Calculated properties

compound & space group & case & functional & remark & result & expt. \\
\hline
Sc5Rh2Au & Fmmm & neutral Au vacancy, 32-atom cell & r²SCAN-L & - & electronic DOS in a window of about ±0.4 eV centered on the Fermi energy 0.971 states/eV per atom & - \\
D022 VPt$_{3}$ & - & - & DFT (LDA) & - & electronic DOS in a window of about ±0.4 eV centered on the Fermi energy 0.968 states/eV per atom; spin polarisation in the vicinity of the Fermi level 14.91 %; maximum local spin moment 0.442 μB & VPt3 (phase not stated): ordered moment 1 μB (for V, 1.7 K, atomically ordered) \\
V-Mo compound VMo$_{4}$ & R$\bar{3}$m & $\mathrm{Zr_{V}}$, 1 in 7 & DFT-PBEsol & - & electronic DOS in a window of about ±0.4 eV centered on the Fermi energy 0.566 states/eV per atom & - \\
Sc-Zr-Rh compound Sc$_{5}$ZrRh$_{6}$ & C2/m & - & hybrid DFT (HSE06) & - & electronic DOS in a window of about ±0.4 eV centered on the Fermi energy 0.382 states/eV per atom & - \\
Nb2CrRuN2 & P4mm & neutral Ru-on-Cr antisite, 24-atom cell & hybrid DFT (HSE06) & - & electronic DOS in a window of about ±0.4 eV centered on the Fermi energy 0.383 states/eV per atom & - \\
Ti-Pt-In compound Ti$_{2}$Pt$_{9}$In & P4/mmm & neutral $\mathrm{Va_{Ti}}$, 24-atom cell & DFT (r2SCAN) & - & electronic DOS in a window of about ±0.4 eV centered on the Fermi energy 0.616 states/eV per atom & - \\
Sc-Au-Ga compound Sc$_{6}$Au$_{5}$Ga & C2/m & neutral $\mathrm{N_{i}}$, 36-atom cell & DFT (r2SCAN) & - & electronic DOS in a window of about ±0.4 eV centered on the Fermi energy 0.617 states/eV per atom & - \\
Ag$_{5}$SnSe$_{6}$ (silver tin selenide) & C2/m & - & hybrid DFT (HSE06) & - & electronic DOS in a window of about ±0.4 eV centered on the Fermi energy 0.346 states/eV per atom & - \\
Nb-Cr-Ir compound Nb$_{2}$CrIr$_{9}$ & P4/mmm & neutral $\mathrm{Va_{Nb}}$, 48-atom cell & DFT (r2SCAN) & - & electronic DOS in a window of about ±0.4 eV centered on the Fermi energy 0.669 states/eV per atom; spin polarisation in the vicinity of the Fermi level 21.45 %; cell spin magnetic moment 4.76 μB; maximum local spin moment 2.424 μB & - \\
SnGe$_{11}$ (tin germanide) & Pm & $\mathrm{P_{Ge}}$ (site 1 of 11), 1 in 44 & DFT (r2SCAN) & doubtful & electronic DOS in a window of about ±0.4 eV centered on the Fermi energy 0.103 states/eV per atom & - \\
Co-Zn compound Co$_{3}$Zn & P$\bar{6}$m2 & $\mathrm{Ni_{Co}}$ (next to 12 Co), 16.7% Ni & hybrid DFT (HSE06) & - & electronic DOS in a window of about ±0.4 eV centered on the Fermi energy 0.334 states/eV per atom; spin polarisation in the vicinity of the Fermi level -34.60 %; cell spin magnetic moment 10.12 μB; maximum local spin moment 2.142 μB & - \\
Ir2CoNiAl4 & P4/mmm & - & r²SCAN+rVV10 & - & electronic DOS in a window of about ±0.4 eV centered on the Fermi energy 0.295 states/eV per atom; spin polarisation in the vicinity of the Fermi level 20.70 %; maximum local spin moment 1.046 μB & - \\
La-Sc-Pd compound LaScPd$_{6}$ & P4/mmm & - & mBEEF & - & electronic DOS in a window of about ±0.4 eV centered on the Fermi energy 0.512 states/eV per atom & - \\
Mg6Pd2Zn & P-3m1 & - & mBEEF & - & electronic DOS in a window of about ±0.4 eV centered on the Fermi energy 0.291 states/eV per atom & - \\
Ti-Pd-In compound Ti$_{2}$Pd$_{3}$In & P$\bar{3}$m1 & $\mathrm{Zn_{Pd}}$ (next to 1 In, 6 Pd and 7 Ti), 1 in 18 & hybrid DFT (HSE06) & - & electronic DOS in a window of about ±0.4 eV centered on the Fermi energy 0.548 states/eV per atom & - \\
La$_{3}$PbC (lanthanum lead carbide) & R$\bar{3}$m & $\mathrm{In_{Pb}}$, 1 in 7 & hybrid DFT (HSE06) & - & electronic DOS in a window of about ±0.4 eV centered on the Fermi energy 0.393 states/eV per atom & - \\
TiOBr (titanium oxybromide) & Pmmn & - & DFT (r2SCAN) & - & electronic DOS in a window of about ±0.4 eV centered on the Fermi energy 0.497 states/eV per atom & - \\
D019 Ti3Sn & P63/mmc & Ir substituting for Sn, 1 in 6 & vdW-DF-C09 & - & electronic DOS in a window of about ±0.4 eV centered on the Fermi energy 1.244 states/eV per atom & - \\
Pd7Sn & Fm-3m & In substituting for Sn, 1 in 4 & BEEF-vdW & - & electronic DOS in a window of about ±0.4 eV centered on the Fermi energy 1.213 states/eV per atom & - \\
CaCu$_{8}$As$_{4}$ (calcium copper arsenide) & I4/m & - & DFT-PBEsol & - & electronic DOS in a window of about ±0.4 eV centered on the Fermi energy 0.318 states/eV per atom; G$_{H}$ 23.69 GPa; Young's modulus (Voigt–Reuss–Hill average) 65.26 GPa; elastic stiffness c11 117.3 GPa; elastic stiffness c12 68.62 GPa; elastic stiffness c13 71.81 GPa & - \\
Pt$_{2}$Si$_{3}$ (platinum silicide) & P6$_{3}$/mmc & $\mathrm{Bi_{Si}}$ (6-fold site), 2.38% Bi & hybrid DFT (HSE06) & - & electronic DOS in a window of about ±0.4 eV centered on the Fermi energy 0.223 states/eV per atom & - \\
Ni$_{9}$PbGe$_{2}$ (nickel lead germanide) & P$\bar{3}$m1 & - & hybrid DFT (HSE06) & doubtful: the average over energy may be far from the value at the Fermi level itself, and can even change the other way & electronic DOS in a window of about ±0.4 eV centered on the Fermi energy 0.494 states/eV per atom & - \\
Hf6Zr2Mn & P-62m & neutral Hf vacancy (14-fold site), 27-atom cell & DFT (LDA) & - & electronic DOS in a window of about ±0.4 eV centered on the Fermi energy 1.243 states/eV per atom & - \\
Li-Tl compound Li$_{2}$Tl & Cmcm & $\mathrm{In_{Tl}}$, 1 in 12 & hybrid DFT (HSE06) & - & electronic DOS in a window of about ±0.4 eV centered on the Fermi energy 0.259 states/eV per atom & - \\